DFT results

compound & space group & theory & remark & result \\
\hline
Ni$_3$CoFe$_2$ & Cmmm & r2SCAN meta-GGA & - & modulus of elasticity in shear 90.2 GPa; E-modulus 235 GPa; Poisson's ratio ν 0.31; volumetric mass density 8.72 g/cm³; hydrostatic bulk modulus 201 GPa; A$_U$ 1.8 \\
CaNa$_4$Si$_2$Te$_6$ & C2 & HSE06 hybrid DFT & - & calculated smallest direct gap 2.73 eV; bandgap calculated with spin–orbit coupling (SOC) 2.49 eV; calculated min. direct gap (incl. SOC) 2.61 eV \\
C$_8$H$_{24}$Cl$_2$N$_4$ & P2$_1$/c & r2SCAN+rVV10 shifted to the HSE06 gap & - & direct absorption onset at α = 1 μm⁻¹ 6.93 eV; calculated absorption onset energy minus bandgap 0.16 eV; direct absorption onset at α = 10 μm⁻¹ 7.18 eV; direct absorption coefficient at 589 nm 0.00 per μm; η$_{max}$ of an ideal 0.5 μm thick solar cell (direct transitions only) 0.0 % \\
Ga$_2$Rh$_4$Mg$_5$ & P$\bar{1}$ & r2SCAN meta-GGA & - & C$_{44}$ 59.7 GPa; C$_{55}$ 50.5 GPa; C$_{66}$ 28.1 GPa; C$_{14}$ -10.0 GPa; C$_{15}$ -7.7 GPa; C$_{16}$ -6.4 GPa \\
YSeO$_3$Cl & Pnma & r2SCAN shifted to the HSE06 gap & - & refractive index n along [100] at λ = 589 nm 1.76; refractive index at 589 nm for light polarized along b 1.81; c-axis refractive index at 589 nm 1.86 \\
UY$_2$K$_2$S$_6$ & C2/m & r2SCAN+rVV10 & - & net spin moment 0.00 μ_B/atom \\
BiAu$_2$Pd & F$\bar{4}$3m & r2SCAN meta-GGA & - & average Bader charge of Pd -0.18 e; average Bader charge of Au -0.28 e; average Bader charge of Bi 0.74 e \\
Cr$_2$PtMnO$_8$ & Cmmm & r2SCAN+U & - & net magnetization 0.099 T; spin polarization of the density of states at the Fermi level 100 % \\
ZnAu$_4$Pd & C2/m & r2SCAN meta-GGA & - & C$_{46}$ -13.8 GPa \\
Re$_2$Y & P6$_3$/mmc & r2SCAN meta-GGA & - & unscreened plasma energy of the conduction electrons 4.04 eV; smallest principal value of unscreened ħω_p 3.83 eV; −Re(ε)/Im(ε) at a wavelength of 633 nm 0.30; fraction of incident sunlight absorbed by an opaque specimen 36 %; visible light transmission (VLT) through a 10 nm film 18 %; mean interband ε″ (800–2500 nm) 56 \\
Al$_7$Pd$_2$Y$_2$La & R$\bar{3}$m & r2SCAN meta-GGA & - & real dielectric function ε$_1$(633 nm) 4.1; imaginary part of the dielectric function at 633 nm 22 \\
MnCs$_6$Te$_4$ & P6$_3$mc & r2SCAN+rVV10 & - & 5p-projected electron count per Cs site in the occupied bands 6.0; barycentre of the filled part of the Cs 5p band referenced to the valence band edge E$_v$ -8.82 eV; 3d-projected electron count per Mn site in the occupied bands 5.4; barycentre of the filled part of the Mn 3d band referenced to the valence band edge E$_v$ -2.63 eV; 5s-projected electron count per Te site in the occupied bands 1.8; barycentre of the filled part of the Te 5s band referenced to the valence band edge E$_v$ -9.56 eV \\
CuPdRhMg & F$\bar{4}$3m & r2SCAN meta-GGA & metallic, and in good metals electrons carry most of the heat & K/μ 3.16; longitudinal wave velocity 4.91 km/s; transverse acoustic velocity 2.32 km/s; average elastic wave velocity v$_m$ 2.61 km/s; Debye temperature θ$_D$ 323 K; lower limit of lattice thermal conductivity 0.92 W/m-K \\
InPtBa & P2$_1$3 & r2SCAN meta-GGA & - & modulus of elasticity in shear 10.0 GPa; E-modulus 27.9 GPa; Poisson's ratio ν 0.40; volumetric mass density 7.92 g/cm³; hydrostatic bulk modulus 46.8 GPa; A$_U$ 0.03 \\
Pd6Au5S & Immm & r2SCAN meta-GGA & - & ⟨V$_{Bader}$⟩(Pd) 14.9 Å^3; ⟨V$_{Bader}$⟩(Au) 17.9 Å^3; ⟨V$_{Bader}$⟩(S) 13.4 Å^3 \\
C$_{13}$H$_9$ClOS & P2$_1$ & r2SCAN+rVV10 & - & nearest-neighbour C–H distance 1.08 Å; nearest-neighbour C–O distance 1.24 Å; smallest carbon–carbon separation d$_{min}$ 1.35 Å; nearest-neighbour C–S distance 1.70 Å; nearest-neighbour C–Cl distance 1.74 Å \\
RhScSb & F$\bar{4}$3m & r2SCAN meta-GGA & - & volume 20.7 A^3/atom \\
AuMnK$_2$S$_4$ & Fddd & r2SCAN+rVV10 & - & net magnetization 0.12 T; spin polarization of the density of states at the Fermi level 43 % \\
Dy$_2$SmLi$_3$Se$_6$ & C2/m & r2SCAN meta-GGA & - & hole effective mass m$_h$* normal to the (001) plane 0.35 mₑ; hole effective mass along b 1.9 mₑ; hole effective mass along [100] 1.9 mₑ \\
BaAg2In10 & Fmmm & r2SCAN meta-GGA & - & reflectance at a wavelength of 450 nm 78 %; reflectance at a wavelength of 550 nm 79 %; reflectance at a wavelength of 633 nm 79 %; reflectance at a wavelength of 650 nm 79 % \\
IrMg$_4$Ge & C2/c & r2SCAN meta-GGA & - & Im ε$_{inter}$ at ħω = 3 eV 12; Im ε$_{inter}$ at ħω = 5 eV 6.0 \\
Ba$_8$Sb$_5$Cl & I$\bar{4}$ & r2SCAN+rVV10 & - & volume 40.1 A^3/atom \\
Co$_2$KF$_6$ & C2/m & HSE06 hybrid DFT & - & magnitude of the largest Co magnetic moment within atomic spheres 2.96 Bohr magnetons; magnitude of the largest F magnetic moment within atomic spheres 0.14 Bohr magnetons \\
HgBeTe2 & P-4m2 & r2SCAN+rVV10 & - & m$_e$* (∥ ab) 0.35 mₑ; electron m* (∥ c) 0.16 mₑ \\
Y$_2$Te$_3$ & C2/c & r2SCAN+rVV10 shifted to the HSE06 gap & - & RI at 589 nm (vibration direction 28° from a) 3.63; refractive index at 589 nm for light polarized along b 3.70; refractive index (589 nm, 47° from c) 3.80 \\
TiHf$_3$Si$_4$ & Pm & r2SCAN meta-GGA & - & ⟨V$_{Bader}$⟩(Hf) 14.4 Å^3; ⟨V$_{Bader}$⟩(Ti) 11.1 Å^3; ⟨V$_{Bader}$⟩(Si) 19.2 Å^3 \\
NpIn$_2$NaBr$_6$ & R3 & r2SCAN+rVV10 & - & magnitude of the Np spin magnetic moment with spin-orbit coupling 3.61 Bohr magnetons; total spin moment (SOC included) 3.88 μB per formula unit \\
Rh$_3$Ca$_2$As$_2$ & C2/m & r2SCAN meta-GGA & - & L* value 73; a* value 1; CIELAB b* 1; chroma (C*$_{ab}$) 1 \\
La4Bi2N2S & C2/m & r2SCAN+rVV10 & - & absolute value of the nuclear quadrupole coupling constant of nitrogen 0.688 MHz; highest pure quadrupole resonance frequency of nitrogen 0.592 MHz; V$_{zz}$ at the S nucleus -1.13 ×10²¹ V/m²; quadrupole asymmetry parameter for sulfur 0.50; absolute value of the nuclear quadrupole coupling constant of sulfur 1.90 MHz; highest pure quadrupole resonance frequency of sulfur 0.987 MHz \\
SnZn$_2$Zr & P4/mmm & r2SCAN meta-GGA & - & abs. cross section per particle volume (small sphere in water, 400–700 nm) 11 μm²/μm³; abs. cross section per particle volume (small sphere in water, 700–1350 nm) 6.6 μm²/μm³ \\
Pt$_3$Co$_2$Cr & Cmmm & r2SCAN meta-GGA & - & net spin moment 0.78 μ_B/atom \\
Ga$_2$PtPd$_6$ & Fmmm & r2SCAN meta-GGA & - & mean interband ε″ (800–2500 nm) 37 \\